Simulation summary

Cu2ZrTeS2 (C2/m) by DFT (r2SCAN) => band-gap shift per unit pressure -200 meV/GPa, theoretical derivative of the band gap with respect to ln V 5.55 eV, theoretical rate of change of the minimum vertical gap with the natural logarithm of volume 2.86 eV, bulk modulus (K) 27.7 GPa
CaAl₂F₈ (C2/c) by DFT (r2SCAN) => theoretical direct band gap 8.51 eV